Relaxed structures from a DFT study of these cases:
- an O vacancy with added Cl near the interface of amorphous HfO2 on monolayer WS2
- an O vacancy near the interface of amorphous HfO2 on monolayer WS2

They can include metastable forms and reference structures, such as a clean host or a free molecule. Learned potentials proposed many of the starting structures, and made any amorphous part.

A periodic cell (ClH8Hf46O95S32W16, charge +1), relaxed in r2SCAN+rVV10:
198
Lattice="12.6808 0 0 0 10.9819 0 0 0 19.6542" pbc="T T T"
S 1.244 1.488 1.404
S 4.418 1.502 1.399
S 7.597 1.502 1.407
S 10.761 1.512 1.443
S 2.825 4.241 1.421
S 6.009 4.236 1.415
S 9.189 4.224 1.447
S 12.341 4.229 1.419
S 1.243 6.987 1.392
S 4.413 7.001 1.423
S 7.593 6.979 1.413
S 10.759 6.965 1.4
S 2.847 9.739 1.389
S 6.011 9.74 1.431
S 12.353 9.732 1.376
S 9.182 9.759 1.421
W 1.259 8.817 2.95
W 10.779 8.806 2.946
W 2.834 0.578 2.962
W 6.012 0.585 2.969
W 9.17 0.59 2.987
W 12.339 0.558 2.964
W 1.246 3.32 2.981
W 4.421 3.329 2.972
W 7.588 3.325 2.986
W 10.77 3.33 3.016
W 2.83 6.084 2.964
W 6.003 6.073 2.975
W 9.174 6.069 2.981
W 12.352 6.069 2.971
W 4.419 8.827 2.976
W 7.589 8.812 2.972
S 1.216 1.46 4.497
S 4.434 1.486 4.513
S 5.998 4.248 4.543
S 2.839 4.271 4.522
S 1.256 6.998 4.532
S 4.417 6.994 4.536
S 7.586 6.99 4.538
S 10.762 6.988 4.524
S 2.832 9.735 4.531
S 6.009 9.735 4.546
S 9.189 9.706 4.501
S 12.36 9.701 4.507
S 7.579 1.497 4.552
S 10.754 1.475 4.565
S 9.168 4.248 4.564
S 12.364 4.255 4.559
H 8.902 10.07 6.709
Cl 2.679 2.277 6.855
H 9.01 3.438 7.193
H 11.163 7.245 7.156
O 11.854 10.665 7.232
O 12.005 2.539 7.393
H 6.349 5.44 7.418
O 12.075 7.391 7.438
O 9.098 10.739 7.375
Hf 10.642 1.153 7.529
O 1.742 9.243 7.521
O 6.811 6.285 7.556
O 3.688 6.625 7.689
O 1.583 4.746 7.776
O 8.923 2.812 7.934
O 5.395 3.914 7.906
O 5.353 1.182 8.27
Hf 3.637 4.772 8.324
Hf 12.639 9.251 8.293
O 4.023 10.1 8.392
Hf 0.817 2.951 8.53
O 11.131 4.877 8.499
O 7.573 8.939 8.528
Hf 3.112 8.265 8.602
Hf 6.752 2.669 8.709
Hf 0.134 5.869 8.719
Hf 3.438 1.071 8.877
Hf 5.977 10.168 8.941
O 7.52 0.609 9.342
O 1.241 1.157 9.259
Hf 7.243 6.984 9.301
O 1.314 7.461 9.26
O 10.463 0.706 9.441
Hf 9.11 10.003 9.448
O 9.186 6.398 9.467
O 5.354 8.07 9.549
O 10.707 8.787 9.451
O 3.136 3.046 9.616
O 7.529 4.444 9.637
Hf 9.655 4.367 9.741
O 0.681 4.231 10.071
O 3.671 5.478 10.234
O 0.485 9.793 10.218
O 6.017 2.528 10.55
O 12.223 6.536 10.607
O 3.2 0.431 10.704
O 11.21 3.138 10.659
O 3.087 8.385 10.767
O 5.712 10.595 10.847
O 8.44 8.488 10.898
O 8.609 2.634 10.998
Hf 10.237 7.326 11.003
O 6.461 6.186 11.126
Hf 1.139 0.52 11.229
Hf 0.854 8.084 11.246
Hf 4.604 7.02 11.25
Hf 10.332 1.519 11.358
O 8.913 10.877 11.369
Hf 7.143 1.03 11.459
O 10.272 5.299 11.463
Hf 2.965 3.943 11.56
Hf 6.846 4.148 11.634
Hf 12.221 4.66 11.797
Hf 4.012 10.144 12.047
O 1.738 2.306 12.139
O 1.534 5.305 12.107
O 12.042 0.708 12.248
O 11.643 8.341 12.179
O 4.906 4.123 12.356
O 5.273 8.556 12.515
O 1.931 10.126 12.473
Hf 8.262 9.242 12.813
O 9.311 7.352 13.034
O 6.902 2.383 13.08
O 8.236 4.631 13.077
O 3.78 6.497 13.089
O 1.532 7.81 13.073
O 7.104 10.815 13.187
O 4.463 0.561 13.261
O 9.817 1.66 13.331
O 12.283 3.52 13.479
O 9.934 9.796 13.609
O 12.173 6.105 13.664
O 2.847 3.938 13.758
Hf 1.856 6.029 14.043
Hf 11.064 7.91 14.126
Hf 11.176 0.322 14.201
Hf 1.341 2.546 14.21
O 6.063 5.877 14.19
Hf 8.57 2.979 14.348
Hf 5.034 7.645 14.343
Hf 8.085 6.242 14.44
O 7.204 8.259 14.425
Hf 1.598 9.387 14.439
Hf 5.952 0.842 14.522
Hf 4.704 4.386 14.506
O 12.252 9.549 14.619
O 1.723 0.488 14.69
O 3.589 9.066 14.794
O 4.852 2.45 15.219
Hf 11.591 4.741 15.232
O 10.018 6.122 15.187
O 12.465 1.706 15.414
O 0.984 4.529 15.367
O 1.39 7.487 15.42
O 10.212 3.227 15.53
O 3.523 5.839 15.461
O 7.57 1.743 15.601
O 7.825 4.485 15.553
O 5.743 10.26 15.727
O 10.2 0.501 15.875
O 9.949 8.659 15.927
O 2.291 2.538 16.154
O 12.019 6.519 16.44
O 5.261 7.75 16.362
O 7.871 6.882 16.51
O 5.319 4.48 16.64
Hf 7.111 8.839 16.621
O 1.674 9.624 16.662
Hf 1.301 0.672 16.758
Hf 3.933 9.466 16.843
Hf 11.249 2.05 17.103
Hf 4.262 2.394 17.162
O 11.864 4.054 17.213
Hf 10.202 7.064 17.159
O 8.103 10.471 17.207
O 3.371 0.475 17.331
Hf 1.264 3.942 17.34
Hf 0.858 7.688 17.297
Hf 7.226 5.031 17.375
Hf 10.28 10.135 17.418
O 12.096 0.076 17.466
Hf 3.848 5.963 17.464
Hf 7.774 1.504 17.577
O 3.101 7.881 17.814
O 1.672 5.885 17.872
O 5.828 1.514 17.982
O 11.633 8.415 17.983
O 0.575 2.171 18.056
O 3.29 3.964 18.07
O 7.852 3.394 18.186
O 5.674 9.343 18.162
O 9.771 1.221 18.253
O 9.197 5.608 18.255
O 8.973 8.45 18.289
O 5.703 6.099 18.526
H 5.871 10.196 18.577
H 9.572 4.822 18.669
H 5.86 6.931 18.991
H 8.825 8.251 19.219

A periodic cell (ClH8Hf46O95S32W16, charge +1), relaxed in HSE06+D3(BJ):
198
Lattice="12.6808 0 0 0 10.9819 0 0 0 19.6542" pbc="T T T"
S 1.2 1.448 1.432
S 4.377 1.456 1.425
S 7.56 1.459 1.439
S 2.783 4.196 1.442
S 5.968 4.195 1.441
S 12.297 4.19 1.446
S 1.199 6.945 1.419
S 7.553 6.942 1.446
S 10.716 6.929 1.437
S 4.373 6.959 1.447
S 2.802 9.697 1.419
S 12.305 9.695 1.41
S 10.717 1.47 1.476
S 9.146 4.188 1.472
S 5.969 9.691 1.455
S 9.135 9.715 1.464
W 2.791 0.538 2.976
W 5.97 0.539 2.979
W 9.129 0.55 3.01
W 12.301 0.522 2.984
W 1.204 3.279 2.993
W 4.379 3.286 2.981
W 7.546 3.284 2.999
W 10.728 3.292 3.028
W 2.789 6.04 2.972
W 5.961 6.03 2.989
W 9.13 6.028 3.001
W 12.311 6.027 2.986
W 1.212 8.776 2.963
W 4.377 8.783 2.99
W 7.542 8.77 2.994
W 10.735 8.768 2.971
S 1.184 1.427 4.508
S 4.394 1.444 4.509
S 2.797 4.227 4.516
S 5.953 4.204 4.54
S 4.372 6.949 4.534
S 7.539 6.945 4.545
S 10.722 6.946 4.53
S 1.219 6.954 4.526
S 2.786 9.692 4.53
S 5.962 9.695 4.548
S 9.141 9.666 4.514
S 12.319 9.667 4.513
S 10.719 1.442 4.568
S 7.532 1.456 4.553
S 9.124 4.205 4.564
S 12.324 4.213 4.558
H 9.009 10.09 6.697
Cl 2.709 2.283 6.867
H 11.354 7.462 6.851
H 8.994 3.404 7.177
O 12.173 7.539 7.349
O 11.922 10.683 7.269
O 9.17 10.742 7.382
O 12.07 2.564 7.471
H 6.316 5.413 7.46
Hf 10.711 1.191 7.553
O 6.749 6.27 7.583
O 1.547 4.769 7.739
O 3.622 6.59 7.685
O 8.947 2.798 7.929
O 5.338 3.869 7.879
O 4.31 9.779 7.932
O 1.935 9.783 8.02
O 5.163 1.065 8.343
Hf 3.599 4.717 8.34
O 11.028 4.999 8.395
Hf 12.648 9.31 8.419
Hf 3.141 0.439 8.477
O 7.581 8.952 8.539
Hf 0.918 2.971 8.613
Hf 0.074 5.9 8.614
Hf 6.611 2.584 8.717
Hf 3.255 8.189 8.69
Hf 6.007 10.179 8.926
O 1.28 7.559 9.108
O 7.506 0.648 9.294
O 1.185 1.119 9.293
Hf 7.224 7.009 9.294
O 10.736 8.832 9.432
Hf 9.126 10.037 9.441
O 10.479 0.718 9.454
O 9.129 6.414 9.481
O 2.921 3.175 9.622
O 7.512 4.365 9.61
O 5.315 8.044 9.611
Hf 9.634 4.39 9.669
O 0.53 4.319 10.002
O 3.734 5.489 10.226
O 3.216 0.126 10.409
O 0.441 9.749 10.368
O 12.217 6.573 10.518
O 5.979 2.518 10.578
O 11.143 3.184 10.648
O 3.076 8.25 10.799
O 8.482 8.529 10.899
O 5.807 10.536 10.852
Hf 10.235 7.344 10.989
O 8.583 2.625 11.06
O 6.517 6.186 11.121
Hf 1.2 0.504 11.243
Hf 0.879 7.998 11.228
Hf 4.646 6.941 11.336
Hf 10.332 1.548 11.362
O 10.27 5.338 11.427
O 8.907 10.91 11.35
Hf 7.136 1.044 11.481
Hf 3.003 3.952 11.542
Hf 6.885 4.135 11.617
Hf 12.197 4.698 11.771
O 1.551 5.334 12.049
Hf 4.084 10.143 11.972
O 1.838 2.268 12.137
O 12.08 0.748 12.226
O 11.655 8.283 12.174
O 4.934 4.206 12.348
O 5.263 8.55 12.537
O 2.072 10.188 12.507
Hf 8.296 9.272 12.815
O 9.314 7.379 13.037
O 4.568 0.607 13.122
O 6.904 2.406 13.092
O 8.239 4.651 13.086
O 1.534 7.839 13.07
O 3.791 6.508 13.164
O 7.162 10.848 13.22
O 9.85 1.678 13.337
O 12.333 3.536 13.432
O 9.983 9.812 13.578
O 2.852 3.972 13.743
O 12.198 6.105 13.655
Hf 1.85 6.041 14.033
Hf 11.085 7.931 14.107
Hf 11.219 0.344 14.18
Hf 1.37 2.563 14.197
O 6.072 5.92 14.224
Hf 8.585 2.998 14.339
Hf 8.102 6.264 14.447
Hf 5.059 7.692 14.384
O 7.221 8.287 14.435
Hf 1.637 9.41 14.431
Hf 5.955 0.872 14.508
Hf 4.703 4.431 14.509
O 12.288 9.569 14.58
O 1.744 0.506 14.699
O 3.605 9.076 14.846
O 4.843 2.471 15.201
Hf 11.61 4.757 15.225
O 10.045 6.153 15.178
O 12.489 1.73 15.395
O 0.993 4.536 15.356
O 1.396 7.502 15.409
O 10.235 3.251 15.507
O 3.507 5.828 15.498
O 7.574 1.768 15.589
O 7.856 4.511 15.556
O 5.749 10.276 15.708
O 10.237 0.515 15.852
O 10.001 8.679 15.916
O 2.306 2.556 16.148
O 5.279 7.779 16.4
O 12.037 6.509 16.456
O 7.891 6.915 16.518
O 5.333 4.492 16.637
Hf 7.112 8.875 16.626
O 1.69 9.639 16.665
Hf 1.324 0.69 16.755
Hf 3.937 9.48 16.873
Hf 11.272 2.061 17.082
Hf 4.276 2.414 17.153
O 11.882 4.054 17.198
Hf 10.228 7.088 17.155
O 8.126 10.493 17.193
O 3.379 0.499 17.34
Hf 1.276 3.954 17.33
Hf 0.878 7.694 17.288
Hf 7.249 5.049 17.374
Hf 10.307 10.157 17.391
O 12.115 0.1 17.457
Hf 3.852 5.964 17.484
Hf 7.791 1.527 17.561
O 3.104 7.887 17.828
O 1.688 5.89 17.88
O 5.845 1.531 17.966
O 0.596 2.185 18.045
O 11.668 8.425 17.972
O 3.299 3.969 18.072
O 9.787 1.243 18.226
O 7.862 3.41 18.18
O 5.686 9.426 18.165
O 9.215 5.629 18.254
O 9.028 8.488 18.29
O 5.713 6.071 18.544
H 5.865 10.304 18.523
H 9.586 4.848 18.67
H 5.88 6.849 19.082
H 8.908 8.348 19.23

A periodic cell (ClH8Hf46O95S32W16, net moment 1 μB), relaxed in HSE06+D3(BJ):
198
Lattice="12.6808 0 0 0 10.9819 0 0 0 19.6542" pbc="T T T"
S 1.229 1.465 1.444
S 4.407 1.477 1.435
S 7.587 1.477 1.447
S 10.746 6.941 1.445
S 1.23 6.962 1.424
S 2.834 9.717 1.426
S 12.34 9.711 1.412
S 10.748 1.489 1.489
S 2.814 4.213 1.451
S 6 4.209 1.454
S 9.179 4.203 1.482
S 12.328 4.204 1.457
S 4.402 6.981 1.454
S 7.583 6.957 1.452
S 5.999 9.716 1.46
S 9.168 9.729 1.472
W 12.329 0.527 2.988
W 2.821 0.557 2.98
W 5.998 0.555 2.986
W 9.152 0.57 3.014
W 1.237 3.297 2.999
W 4.406 3.305 2.987
W 7.578 3.302 3.005
W 10.754 3.312 3.038
W 5.988 6.047 2.992
W 9.159 6.04 3.005
W 12.343 6.043 2.989
W 2.818 6.056 2.975
W 1.241 8.793 2.964
W 4.411 8.806 2.992
W 7.562 8.785 2.994
W 10.778 8.783 2.971
S 1.211 1.442 4.504
S 4.423 1.463 4.511
S 2.829 4.247 4.52
S 5.984 4.223 4.541
S 1.251 6.972 4.523
S 4.403 6.97 4.53
S 7.569 6.963 4.541
S 10.754 6.963 4.526
S 2.817 9.71 4.528
S 5.993 9.713 4.549
S 9.173 9.677 4.504
S 12.355 9.679 4.513
S 7.56 1.474 4.554
S 10.746 1.455 4.573
S 9.153 4.223 4.569
S 12.357 4.231 4.559
H 9.004 10.092 6.67
H 11.431 7.454 6.757
Cl 2.712 2.286 6.882
H 8.964 3.393 7.164
O 12.189 7.531 7.348
O 11.925 10.684 7.284
H 6.307 5.41 7.439
O 9.168 10.72 7.381
Hf 10.7 1.186 7.521
O 12.055 2.563 7.496
O 6.735 6.263 7.595
O 1.54 4.762 7.748
O 3.619 6.578 7.697
O 8.926 2.8 7.929
O 5.333 3.858 7.889
O 4.304 9.768 7.939
O 1.93 9.771 8.029
O 5.157 1.055 8.348
Hf 3.592 4.704 8.337
O 11.023 4.992 8.404
Hf 12.643 9.301 8.415
Hf 3.137 0.429 8.474
O 7.573 8.94 8.545
Hf 0.914 2.962 8.616
Hf 0.067 5.893 8.611
Hf 6.609 2.576 8.714
Hf 3.249 8.178 8.694
Hf 6.003 10.17 8.925
O 1.277 7.546 9.121
O 7.5 0.636 9.293
O 1.184 1.11 9.296
Hf 7.216 6.998 9.298
O 10.456 0.721 9.437
O 10.733 8.824 9.436
Hf 9.123 10.03 9.43
O 9.122 6.404 9.484
O 2.919 3.169 9.634
O 7.504 4.359 9.617
O 5.308 8.033 9.618
Hf 9.626 4.38 9.667
O 0.526 4.308 10.008
O 3.726 5.483 10.229
O 3.213 0.119 10.41
O 0.436 9.739 10.37
O 12.209 6.563 10.519
O 5.977 2.506 10.579
O 11.135 3.177 10.653
O 3.072 8.244 10.805
O 8.477 8.518 10.901
O 5.803 10.525 10.853
Hf 10.228 7.336 10.99
O 8.576 2.614 11.057
O 6.511 6.176 11.129
Hf 1.197 0.494 11.244
Hf 0.871 7.989 11.23
Hf 4.639 6.931 11.34
O 8.901 10.898 11.347
Hf 10.326 1.535 11.351
O 10.262 5.33 11.429
Hf 7.133 1.033 11.48
Hf 2.994 3.949 11.545
Hf 6.877 4.123 11.619
Hf 12.189 4.691 11.771
Hf 4.079 10.132 11.971
O 1.832 2.258 12.141
O 1.541 5.33 12.055
O 12.073 0.739 12.219
O 11.648 8.272 12.176
O 4.926 4.193 12.349
O 5.258 8.541 12.54
O 2.067 10.179 12.509
Hf 8.288 9.26 12.816
O 9.308 7.367 13.039
O 4.563 0.589 13.127
O 6.898 2.393 13.093
O 8.234 4.637 13.086
O 1.528 7.831 13.074
O 3.783 6.499 13.166
O 7.158 10.838 13.223
O 9.842 1.668 13.33
O 12.328 3.53 13.433
O 9.974 9.802 13.575
O 2.842 3.965 13.747
O 12.191 6.099 13.662
Hf 1.841 6.034 14.039
Hf 11.075 7.922 14.112
Hf 11.21 0.338 14.178
Hf 1.362 2.556 14.2
O 6.065 5.91 14.219
Hf 8.577 2.984 14.343
Hf 8.095 6.252 14.449
Hf 5.054 7.682 14.388
O 7.214 8.273 14.436
Hf 1.629 9.401 14.435
Hf 5.951 0.857 14.515
Hf 4.694 4.424 14.514
O 12.28 9.563 14.573
O 1.737 0.497 14.699
O 3.595 9.061 14.851
O 4.834 2.458 15.196
Hf 11.602 4.749 15.232
O 10.039 6.143 15.182
O 12.479 1.721 15.39
O 0.985 4.528 15.36
O 1.376 7.495 15.414
O 10.229 3.24 15.503
O 3.499 5.824 15.5
O 7.568 1.754 15.594
O 7.847 4.499 15.553
O 5.74 10.259 15.71
O 10.229 0.503 15.847
O 9.997 8.665 15.913
O 2.294 2.547 16.147
O 5.271 7.764 16.401
O 12.028 6.492 16.472
O 7.886 6.899 16.516
O 5.326 4.483 16.625
Hf 7.104 8.855 16.643
O 1.681 9.63 16.666
Hf 1.315 0.68 16.755
Hf 3.931 9.471 16.879
Hf 11.263 2.048 17.084
Hf 4.267 2.406 17.152
O 11.875 4.039 17.197
Hf 10.22 7.079 17.165
O 8.117 10.481 17.178
O 3.372 0.489 17.332
Hf 1.268 3.944 17.337
Hf 0.87 7.684 17.298
O 12.108 0.088 17.445
Hf 7.247 5.034 17.38
Hf 10.297 10.148 17.395
Hf 3.846 5.956 17.491
Hf 7.78 1.509 17.573
O 3.091 7.877 17.82
O 1.682 5.881 17.876
O 5.833 1.528 17.956
O 0.585 2.171 18.039
O 11.655 8.422 17.966
O 3.291 3.962 18.063
O 9.781 1.219 18.218
O 7.868 3.393 18.166
O 5.676 9.395 18.167
O 9.203 5.619 18.251
O 9.009 8.482 18.284
O 5.708 6.034 18.537
H 5.856 10.237 18.6
H 9.561 4.877 18.744
H 5.864 6.695 19.215
H 8.89 8.376 19.23
